Calculated properties

We ran HSE06 on AuAsTe4 in C2/m (at 1.5 GPa) and found that its D(E) averaged from about 0.2 eV below to about 0.2 eV above EF is 0.453 states/eV per atom.
We ran HSE06 on Ge2MnSe4 in R-3m (at 2 GPa) and found that its D(E) averaged from about 0.2 eV below to about 0.2 eV above EF is 0.273 states/eV per atom, its spin polarisation near the Fermi level is 33.58 % and its highest spin moment of any atom is 4.213 μ_B.
When RhLaAsF in P4/nmm is calculated with r2SCAN, the D(E) averaged from about 0.2 eV below to about 0.2 eV above EF is 0.432 states/eV per atom.
When Al3Ag4 in Immm (-2% biaxial strain in the (001) plane) is calculated with HSE06, the D(E) averaged from about 0.2 eV below to about 0.2 eV above EF is 0.215 states/eV per atom, the strain-induced change in total energy is 5.896 meV/atom and the mean in-plane normal stress in the tension-positive convention is -3.001 GPa.